We ran rSCAN on In$_4$Ga$_2$As$_5$P in Cm (remark: doubtful: it includes the strain energy of another functional's geometry) and found that its alloy formation enthalpy from the Imm2 parent compounds In$_2$GaP$_3$ and In$_2$GaAs$_3$ is 5.652 meV per atom.